LDA predicts that a neutral vacancy on the As sublattice (VAs) (site 1 of 2) in Mg6As2BiSb (C2) (30-atom supercell, referenced to the pure elements) (remark: doubtful: it includes the strain energy of another functional's geometry) has a formation energy of 3.23 eV.

PET-OMAD-S (machine-learned potential) gives a neutral vacancy on the N sublattice (VN) in NbTaCN (R3m) (28-atom supercell, referenced to the pure elements) a formation energy of 1.76 eV.

r2SCAN+rVV10 predicts that a neutral Ge vacancy (site 1 of 2) in Ge3SiO8 (C2/m) (48-atom cell, from the pure elements) (remark: doubtful: it includes the strain energy of another functional's geometry) has a formation energy of 12.15 eV.

PBE+D3(BJ) gives a neutral W vacancy (site 1 of 3) in MoW3Te8 (Pm) (24-atom cell, from the pure elements) a formation energy of 1.78 eV.

PBEsol predicts that a neutral W-on-Nb antisite in NbWTe4 (P-6m2) (24-atom cell, from the pure elements) (remark: doubtful: it includes the strain energy of another functional's geometry) has a formation energy of 1.15 eV.

MACE-MPA-0+D3(BJ) (machine-learned potential) gives a neutral O vacancy (site 2 of 2) in orthorhombic NaO4Cl (Cmcm) (36-atom cell, from the pure elements) a formation energy of 0.58 eV.

PET-OMat-S (machine-learned potential) gives neutral interstitial C (C_i) in Al3La2Si (P-6m2) (24-atom supercell, referenced to the pure elements) a formation energy of 1.10 eV.

r2SCAN+rVV10 gives a neutral Si vacancy (site 1 of 2) in Mg4SnGeSi2N8 (P1) (32-atom cell, from the pure elements) (remark: doubtful: it includes the strain energy of another functional's geometry) a formation energy of 11.17 eV.